DFT results

According to r2SCAN+U, Mn5TiP6O24 in P1, triclinic has a hole mass along an axis tilted 17° from [101] of 1.4 m_0, a hole mass along an axis tilted 6° from [1−1−1] of 6.5 m_0 and a hole mass along an axis tilted 17° from [110] of 12 m_0.
At the r2SCAN+U level, Fe2OF3 in Pmn2_1, orthorhombic shows a hole mass along the a-axis of 20 m_0 and an effective hole mass along the crystallographic c axis of 46 m_0.
According to r2SCAN, TlPaGeO5 in C2/c has a hole mass along an axis tilted 16° from [101] of 1.2 m_0, a mh* along b of 1.6 m_0 and a hole mass along an axis tilted 11° from [10−1] of 3.6 m_0.
According to r2SCAN+rVV10, C5H4O2N2 in P2_1, monoclinic has a mh* along b of 1.4 m_0, a valence-band hole effective mass at an angle of 16° to c of 7.8 m_0 and an effective hole mass along a direction tilted 16° from the normal to the b–c plane of 31 m_0.
At the r2SCAN+rVV10 level, C8H5Br3FNO in P-1, triclinic shows a hole mass along an axis tilted 10° from [1−10] of 3.7 m_0, a valence-band hole effective mass at an angle of 16° to c of 15 m_0 and an effective hole mass along a direction 26° from the a axis of 24 m_0.
At the r2SCAN+rVV10 level, C6H9BrN2O6P2 in P-1, triclinic shows a hole mass along an axis tilted 15° from [011] of 3.1 m_0, an effective hole mass along a direction tilted 19° from the normal to the b–c plane of 16 m_0 and a hole mass along an axis tilted 9° from [11−1] of 35 m_0.
According to r2SCAN, YBa2TlF8 in I-4m2, tetragonal has a hole effective mass mh* in the (001) plane of 2.6 m_0.
At the r2SCAN+rVV10 level, C18H10BF2N3 in P-1, triclinic shows a hole mass along an axis tilted 6° from [01−1] of 1.4 m_0, an effective hole mass along a direction 15° from the a axis of 6.8 m_0 and a hole mass along an axis tilted 19° from [1−1−1] of 28 m_0.
At the r2SCAN level, GeF3 in R-3 shows a hole effective mass mh* in the (001) plane of 5.3 m_0 and an effective hole mass along the crystallographic c axis of 2.0 m_0.
According to r2SCAN, CuP2O6 in C2/c has a hole mass along the a-axis of 1.7 m_0 and a mh* along b of 2.4 m_0.
According to r2SCAN+U+rVV10, FeCs4O3 in P-1, triclinic has a hole mass along an axis tilted 17° from [1−11] of 12 m_0.
At the r2SCAN+rVV10 level, USr3S6 in R-3c, rhombohedral shows a hole effective mass mh* in the (001) plane of 1.4 m_0 and an effective hole mass along the crystallographic c axis of 1.0 m_0.
At the r2SCAN+U level, RuCoF5 in C2/c, monoclinic shows an effective hole mass along the crystallographic c axis of 2.6 m_0.
According to r2SCAN, YLaS2F2 in P4mm, tetragonal has a hole effective mass mh* in the (001) plane of 1.2 m_0 and an effective hole mass along the crystallographic c axis of 1.7 m_0.
According to r2SCAN, Np2H2SeS in P-3m1 has a hole effective mass mh* in the (001) plane of 5.7 m_0.
At the r2SCAN+rVV10 level, GeSeS in P2_1/c, monoclinic shows a valence-band hole effective mass at an angle of 10° to c of 0.70 m_0, a mh* along b of 1.1 m_0 and an effective hole mass along a direction tilted 10° from the normal to the b–c plane of 2.1 m_0.
At the r2SCAN+rVV10 level, C10H4S4 in C222_1, orthorhombic shows a hole mass along the a-axis of 1.9 m_0 and an effective hole mass along the crystallographic c axis of 10 m_0.
According to r2SCAN+rVV10, Li4RbCsSb2 in Pmm2, orthorhombic has a hole mass along the a-axis of 0.21 m_0, a mh* along b of 0.72 m_0 and an effective hole mass along the crystallographic c axis of 19 m_0.
According to r2SCAN+rVV10, C12H12Cl2N2Pt in C2/c, monoclinic has an effective mass of holes at 2° to the ab-plane normal of 10 m_0, an effective hole mass along a direction 2° from the a axis of 22 m_0 and a mh* along b of 34 m_0.
At the r2SCAN level, Li2YPO in P4/mmm shows a hole effective mass mh* in the (001) plane of 0.12 m_0.
At the r2SCAN level, CuYF6 in R-3, rhombohedral shows a hole effective mass mh* in the (001) plane of 24 m_0 and an effective hole mass along the crystallographic c axis of 18 m_0.
At the r2SCAN+U level, HfMnSr2O6 in P4/mmm, tetragonal shows a hole effective mass mh* in the (001) plane of 1.6 m_0 and an effective hole mass along the crystallographic c axis of 4.7 m_0.
According to r2SCAN+rVV10, SrPb2MgCl8 in P2/m has a hole mass along an axis tilted 20° from [101] of 0.63 m_0, a hole mass along an axis tilted 22° from [10−1] of 1.9 m_0 and a mh* along b of 4.6 m_0.
At the r2SCAN level, Na2CuHgF8 in P-1 shows a hole mass along an axis tilted 9° from [1−10] of 15 m_0 and a [11−1] hole mass of 29 m_0.
At the r2SCAN+rVV10 level, C5H9Br3O2 in P2_1/m, monoclinic shows an effective hole mass along a direction 5° from the a axis of 1.5 m_0, a mh* along b of 9.2 m_0 and an effective mass of holes at 5° to the ab-plane normal of 24 m_0.
According to r2SCAN+rVV10, Rb2Nd2ZrSe6 in C2/m has a mh* along b of 0.46 m_0, a hole mass along the a-axis of 0.56 m_0 and a mh* (⊥ ab plane) of 11 m_0.
According to r2SCAN, scheelite europium(III) vanadate has a hole effective mass mh* in the (001) plane of 3.3 m_0 and an effective hole mass along the crystallographic c axis of 7.4 m_0.
At the r2SCAN level, RuTa2P6O21 in P2_1/c, monoclinic shows a mh* along b of 11 m_0.
According to r2SCAN+U+rVV10, Fe2TlKBr8 in P-1, triclinic has a hole mass along an axis tilted 16° from [10−1] of 2.7 m_0, an effective mass of holes at 18° to the ac-plane normal of 4.6 m_0 and a hole mass along an axis tilted 17° from [111] of 12 m_0.
According to r2SCAN, La2CuSbS5 in Cmc21 has an effective hole mass along the crystallographic c axis of 0.74 m_0, a mh* along b of 1.2 m_0 and a hole mass along the a-axis of 1.9 m_0.
At the r2SCAN+U+rVV10 level, MnBr2 in P-3m1 shows a hole effective mass mh* in the (001) plane of 1.6 m_0.
At the r2SCAN+rVV10 level, C12H20CuN10O6 in P-1, triclinic shows a hole mass along an axis tilted 25° from [10−1] of 9.3 m_0 and a hole mass along an axis tilted 14° from [110] of 20 m_0.